First-principles data

r2SCAN meta-GGA predicts that MnRhGe(1 0 0) surface (Pnma) has an electron work function of 4.08 eV.
r²SCAN+rVV10 predicts that the (001) surface of Cs2Sr2Ta3O10 (I4/mmm) has an electron work function of 2.17 eV.
r²SCAN+rVV10 gives BiIn<sub>3</sub>Te<sub>4</sub>(1 0 1) surface (I4/mmm) an electron work function of 4.39 eV.
r²SCAN+rVV10 predicts that Tl<sub>4</sub>Au<sub>3</sub>Te<sub>4</sub>(1 0 0) surface (C2/m) has an electron work function of 3.44 eV.
r2SCAN meta-GGA predicts that Mn<sub>2</sub>Pd<sub>6</sub>B(3 3 1) surface (Fm-3m) has an electron work function of 4.40 eV.
r2SCAN meta-GGA predicts that WNiB<sub>2</sub>(1 3 1) surface (Cmcm) has an electron work function of 5.01 eV.
r²SCAN+rVV10 predicts that the (10-10) surface of Cu3As (P63/mmc) has an electron work function of 4.91 eV.
r2SCAN meta-GGA predicts that HfCr<sub>2</sub>(3 3 1) surface (Fd-3m) has an electron work function of 3.74 eV.